Calculated properties

an O dangling bond (backed by two Hf) near the interface of amorphous HfO2 on monolayer WS2, 1.4 Å into the amorphous HfO2 from interface 2
functional: HISS
remark: one site in one model; shallow levels aren't counted
most stable charge state for E_F at the valence band maximum of monolayer WS₂: 0.00 e
most stable charge state for E_F at the CBM of single-layer WS₂: -1 e